r²SCAN+rVV10 predicts that the (100) facet of Ga₂PbTe in I4̄2d has a surface formation energy of 0.56 J/m^2.
r²SCAN gives the (105) facet of Cu₃Zr₄ in I4/mmm a surface formation energy of 1.84 J/m^2.
r²SCAN gives the (21̄1̄3) facet of N₃SnSr₃ in R3̄ a surface formation energy of 0.76 J/m^2.
r²SCAN predicts that the (110) surface of HfIr3 in Pm-3m has a surface formation energy of 2.96 J/m^2.
r²SCAN gives the (022̄1) facet of Al₃AuHf₂ in R3̄m a surface formation energy of 1.80 J/m^2.
r²SCAN gives the (510) facet of monoclinic FeGe a surface formation energy of 1.28 J/m^2.
r²SCAN+rVV10 gives the (012) surface of Al8SiO14 in Pmc21 (remark: may be polar) a surface formation energy of 1.73 J/m^2.
r²SCAN gives the (001) facet of MgO₆Pb₂U in P2₁/c a surface formation energy of 0.59 J/m^2.
r²SCAN predicts that the (101̄1) facet of K₂O₇Si₂Sr₂ in P3̄1m has a surface formation energy of 0.76 J/m^2.
r²SCAN gives the (101) facet of Ag₂BaSn₂ in I4/mmm a surface formation energy of 0.70 J/m^2.
r²SCAN+rVV10 predicts that the (10-15) surface of Tb in P63/mmc has a surface formation energy of 1.21 J/m^2.
GGA-PBEsol gives the (011) facet of RhW in Pmma a surface formation energy of 3.02 J/m^2.